## interstitial O near the interface of Al2O3 on GaN(0001), 0.0 Å into the GaN from interface 2, the N face, (000-1), of GaN against Al2O3, bonded to 3 Ga at charge +2, bonded to 3 Al at charge -2
HISS results
remark: one site in one model; includes a wider rearrangement of the stack; the defect moves or rebonds away from this site; not converged with the cell's size; its depth differs with its charge; the same calculation in HSE06 missed its lab check
U_eff (q = 0): 1.42 eV

## ZnO (zinc oxide), Al atom occupying a Zn lattice site paired with a Cu atom occupying a Zn lattice site (Al_{Zn}–Cu_{Zn}), charge 0, atom: O with 1 Al at 1.80 Å and 3 Zn at 2.02 to 2.03 Å, 1.8 Å from the defect
HSE06 ΔSCF on r2SCAN geometries results
remark: such values missed their lab check
O 1s core-level shift relative to the perfect crystal: 0.67 eV